Computed values

Formula, Case, Method, Remark, Result
iPrOH adsorbed on bare GaN(10-10), "coverage 1.01 per nm², intact", r2SCAN+rVV10, "at best metastable, as a reacted form is lower in r2SCAN+rVV10", net Bader charge on the adsorbate -0.01 e; vacuum level shift on adsorption -0.63 eV
(CH₃)₃CNH₂ on CO-precovered Ir(111) (7.8 CO/nm²), slab area 1.03 × 10⁻¹⁴ cm² per cell, rev-vdW-DF2, "the layer rearranges into a higher form than its reference, and a lower one may exist", net Bader charge on the adsorbate 0.29 e; work function change on adsorption -0.97 eV; highest harmonic wavenumber of the adsorbate 3337 cm-1
HCOOH adsorbed on the (111) surface of Rh precovered with 2.5 Me-amd per nm², "1.57 nm² cell, Me-amd: N,N'-dimethylacetamidinate", rev-vdW-DF2, -, net Bader charge on the adsorbate -0.13 e; work function change on adsorption 0.52 eV; highest harmonic wavenumber of the adsorbate 2986 cm-1
monatomic hydrogen adsorbed on the Si-terminated (112) facet of tetragonal-phase WSi₂ after adsorption of 4.8 fluorine atoms per square nanometer, slab area 1.24 × 10⁻¹⁴ cm² per cell, rev-vdW-DF2, -, net Bader charge on the adsorbate -0.28 e; work function change on adsorption -0.04 eV; highest harmonic wavenumber of the adsorbate 1840 cm-1